DFT results

r²SCAN+rVV10 predicts that a free-standing (100) film of 6 cation layers cut from antipolar orthorhombic (Pbca) ZrO2 (indexed on a 10.1 × 5.3 × 5.1 Å cell, at +1.5% biaxial strain, bare) (remark: not checked against measurements) has a mean cation Bader charge in cation layer 1 (counted from the surface, mean of both faces) of 2.58 e, a mean cation Bader charge in cation layer 2 (counted from the surface, mean of both faces) of 2.67 e and a mean cation Bader charge in cation layer 3 (counted from the surface, mean of both faces) of 2.68 e.
r²SCAN+rVV10 gives a free-standing (001) film of 8 cation layers cut from polar orthorhombic (Pca21) HfO2 (polar axis c, bare, faces named by its polarization as cut) (remark: not checked against measurements; the film left that phase as it relaxed, and what it became depends on the search) a mean cation Bader charge in cation layer 1 (counted from the polarization's positive face) of 2.58 e, a mean cation Bader charge in cation layer 2 (counted from the polarization's positive face) of 2.65 e, a mean cation Bader charge in cation layer 3 (counted from the polarization's positive face) of 2.65 e, a mean cation Bader charge in cation layer 4 (counted from the polarization's positive face) of 2.65 e, a mean cation Bader charge in cation layer 5 (counted from the polarization's positive face) of 2.65 e and a mean cation Bader charge in cation layer 6 (counted from the polarization's positive face) of 2.65 e.